DFT (r2SCAN) run on FeSc₂Zn (space group P4/mmm) finished: magnetic moment = 0.30 Bohr magnetons per atom
DFT-PBEsol run on C₂MnN₂Pt (space group R3̄m) finished: cell volume per atom = 11.4 Å³ per atom
hybrid DFT (HSE06) run on Cl₆NiTl₂V (space group Fm3̄m) finished: calculated smallest direct gap = 3.32 eV
r2SCAN+rVV10 run on PS₃Y₃ (space group R3c) finished: magnetic moment = 0.00 Bohr magnetons per atom
DFT (r2SCAN) run on Ru3Sn (space group Pm-3n), no spin finished: density = 11.40 g/cm³, energy of cohesion = 5.12 eV/atom, electronic density of states at the Fermi level N(E_F) = 1.37 per eV per atom
r2SCAN+rVV10 run on AgTe₃Tl₂Y (space group P2₁/m) finished: ΔH_f = -0.80 eV/atom
r2SCAN+rVV10 run on MgMnPN3 (space group Cc) finished: magnetic moment = 0.00 Bohr magnetons per atom
r2SCAN+rVV10 run on AsMgRb (space group P6̄m2) finished: cell volume per atom = 31.7 Å³ per atom